{"compound": "HF adsorbate on a tetragonal MoSi2(112) slab with Si termination and a pre-existing F adlayer of 16.9 atoms nm⁻²", "system": "1.24 nm² cell", "method": "optB88-vdW//rev-vdW-DF2", "remark": "the same calculation in rev-vdW-DF2 missed its lab check on clean surfaces; the surface itself rearranges; the layer has a lower arrangement that the search missed; may include a further rebuilding of the surface", "binding energy to the surface (negative if bound) [eV]": -0.29, "weakening of adsorption relative to the clean surface (positive if weaker) [eV]": -0.01}
{"compound": "CH3/Al-terminated Al3Ta(110) with an Cl precoverage of 8.6 nm⁻²", "system": "1.4 nm² cell", "method": "optB88-vdW//rev-vdW-DF2", "remark": "the same calculation in rev-vdW-DF2 missed its lab check on clean surfaces; the surface itself rearranges; the layer rearranges into a lower form than its reference; may include a further rebuilding of the surface", "binding energy to the surface (negative if bound) [eV]": -1.20, "weakening of adsorption relative to the clean surface (positive if weaker) [eV]": 0.94}
{"compound": "SiMe2(NMe2)2 adsorbed on chlorinated rutile TiO2(110), with 2.6 terminal Cl and 2.6 bridging Cl per nm²", "system": "coverage 0.87 per nm², intact", "method": "HSE06-D3//r²SCAN+rVV10", "remark": "not checked against measurements; the program warned about an electronic state; the gap nearly closes, so it's sensitive to the cell and method; depends on the slab's thickness", "ΔE_ads (negative means binding) [eV]": -0.93}
{"compound": "Ta(NtBu)(NEt2)3 adsorbed on fluorinated rutile SnO2(110), with 4.7 terminal F and 4.7 bridging F per nm²", "system": "coverage 0.58 per nm², intact", "method": "rev-vdW-DF2//r²SCAN+rVV10", "remark": "not checked against measurements; the gap nearly closes, so it's sensitive to the cell and method; depends on the slab's thickness", "ΔE_ads (negative means binding) [eV]": -2.79}
{"compound": "SiFI3* on Co/Si-terminated CoSi2(110)", "method": "RPBE//rev-vdW-DF2", "remark": "the same calculation in rev-vdW-DF2 missed its lab check", "binding energy to the surface (negative if bound) [eV]": 0.21, "formation energy w.r.t. HF(g) + SiH4(g) + HI(g) + H2(g) [eV]": -2.60}
{"compound": "InMe3 adsorbed on amorphous Si3N4 with 4.3 F and 4.3 NH per nm²", "system": "coverage 0.86 per nm², intact", "method": "ωB97M-V//r²SCAN+rVV10", "remark": "not checked against measurements; one small patch, and a learned potential made the glass; the surface is metastable, as it has a lower form", "ΔE_ads (negative means binding) [eV]": -0.88}
{"compound": "SiH3N(CH3)2 adsorbed on Si-terminated NiSi2(111) precovered with 5.2 CH2CHCH2 per nm²", "system": "1.15 nm² cell", "method": "r²SCAN+rVV10//rev-vdW-DF2", "remark": "the same calculation in rev-vdW-DF2 missed its lab check on clean surfaces; the surface itself rearranges; the layer has a lower arrangement that the search missed; the search may have missed a lower arrangement of the layer", "binding energy to the surface (negative if bound) [eV]": -0.53}
{"compound": "B2H6 on the fluorinated (111) surface of bixbyite Y2O3 carrying 3.1 bridging F atoms per nm²", "system": "coverage 0.52 per nm², intact", "method": "rev-vdW-DF2//r²SCAN+rVV10", "remark": "not checked against measurements; at best metastable, as a reacted form is lower in r2SCAN+rVV10", "ΔE_ads (negative means binding) [eV]": -0.45}
{"compound": "Ir(C2H4)2(acetylacetonate) adsorbed on the Ir(111) surface pre-covered by 5.0 C2H5 species per nm²", "system": "1.61 nm² cell, acac: acetylacetonate", "method": "r²SCAN+rVV10//rev-vdW-DF2", "remark": "the same calculation in rev-vdW-DF2 missed its lab check on clean surfaces", "binding energy to the surface (negative if bound) [eV]": -0.89}
{"compound": "CF2 adsorbed on bare Au(111)", "system": "coverage 0.86 per nm², intact", "method": "r²SCAN+rVV10", "remark": "this method missed its lab check; the real surface's reconstruction is left out", "ΔE_ads (negative means binding) [eV]": -1.41}
{"compound": "CoCp2 adsorbed on bare wurtzite ZnO(10-10)", "system": "coverage 0.75 per nm², intact", "method": "HSE06-D3//r²SCAN+rVV10", "remark": "not checked against measurements; the gap nearly closes, so it's sensitive to the cell and method", "ΔE_ads (negative means binding) [eV]": -1.20}
{"compound": "Rh(acac)(cod) adsorbed on Rh(111) precovered with 5.7 CO per nm²", "system": "1.57 nm² cell, acac: acetylacetonate, cod: 1,5-cyclooctadiene", "method": "optB88-vdW//rev-vdW-DF2", "remark": "the same calculation in rev-vdW-DF2 missed its lab check on clean surfaces", "binding energy to the surface (negative if bound) [eV]": -3.13, "weakening of adsorption relative to the clean surface (positive if weaker) [eV]": -0.39}